## F-terminated amorphous SiO2 (4.1 F nm⁻²), reaction F* + SiMe3(NMe2) → NMe2* + SiMe3F (SiMe3(NMe2) = (dimethylamino)trimethylsilane), slab cell with a surface area of 1.45 nm²
r2SCAN+rVV10 results
remark: one patch of a glass that a learned potential made; the slab has a lower form
dTS(Si–F) of the bond formed in the reaction: 1.82 Å
dTS(N–Si) of the bond formed in the reaction: 1.82 Å
F–Si separation at the saddle point for the bond that breaks: 1.87 Å
Si–N separation at the saddle point for the bond that breaks: 2.16 Å
lower bound on the saddle-point imaginary frequency: 75 cm-1